First-principles data

revTPSS predicts that B2NAs (space group P-4m2) has a formation energy of 0.11 eV/atom.

PET-OMat-S (machine-learned potential) gives ordered Ta0.5Nb0.5N (space group Pmm2) a formation energy of -1.17 eV/atom.